rev-vdW-DF2 predicts that an ordered monolayer of the carboxylic acid C13H26O2 (R-COOH → RCOO* + H*, R = dodecyl, H* on a surface anion) on clean (-111) surface of monoclinic HfO<sub>2</sub> (2.29 molecules per nm², 1 per cell) (remark: this kind of calculation missed its lab check; such changes were mostly too negative) has a ΔWF upon coating (vacuum-level offset, band bending not included) of -1.47 eV. BEEF-vdW on rev-vdW-DF2 geometries predicts that an ordered monolayer of the thiol C12H26S (R-SH → RS* + ½ H2, R = dodecyl) on bare Cu(100) substrate (5.26 molecules per nm², 2 per cell) (remark: this kind of calculation missed its lab check; without the metal adatoms that real thiolates bind; such changes were mostly too negative) has a WF shift vs. uncoated substrate of -1.66 eV. optB88-vdW on rev-vdW-DF2 geometries gives an ordered monolayer of the thiol C12H26S (R-SH → RS* + ½ H2, R = dodecyl) on bare W(110) substrate (4.72 molecules per nm², 1 per cell) (remark: this kind of calculation missed its lab check; such changes were mostly too negative; noisy by about 0.05 eV) a WF shift vs. uncoated substrate of -2.23 eV.